DFT results

## GaBP2 (11-20) (P3m1, #156), 8.7 Å slab
MS0 results
computed energy gap: 1.25 eV

## MgSbSe2Br (C2/m, #12)
HSE results
computed energy gap: 2.22 eV

## ScSnTe (001) (P4/nmm, #129), 8.8 Å slab
r²SCAN results
computed energy gap: 0.00 eV

## SnP (R-3m, #166)
HSE06+D3(BJ) results
computed energy gap: 0.24 eV

## CaIn2Bi2 (0001) (P63/mmc, #194), 9.2 Å slab
HISS results
computed energy gap: 0.00 eV

## Au2AgCuIn (R3m)
HSE results
computed energy gap: 0.00 eV

## Mn2FeSn (Cmcm)
OFR2 results
computed energy gap: 0.00 eV

## RuBiAs (001) (P21/c, #14), 9.0 Å slab
HSE results
computed energy gap: 0.00 eV